## YLaRu2Sn2 (space group P4mm)
MACE-MPA-0 (machine-learned potential) results
volume: 24.5 Å³ per atom

## HfZrN2O (space group I4mm)
GGA-PBEsol results
volume: 17.3 Å³ per atom

## Sn2GeC5 (space group P3m1)
r2SCAN-L results
volume: 12.8 Å³ per atom

## Rb2Pb2S3 (space group C2/m)
HISS results
volume: 34.0 Å³ per atom

## Cd2HfO4 (space group C2/m)
MS-PBEl results
volume: 14.2 Å³ per atom

## Au2Ga2SSe3 (space group C2)
AM05 results
volume: 23.6 Å³ per atom

## Pb2CdI6 (space group P-31m), at 6 gigapascals
CHGNet 0.3.0+D3(BJ) (machine-learned potential) results
remark: doubtful: it relaxed to a cell whose proportions differ from the given one's by over 8%
volume: 32.6 Å³ per atom

## W4NiGaC2 (space group P-6m2)
GGA-PBEsol results
volume: 12.7 Å³ per atom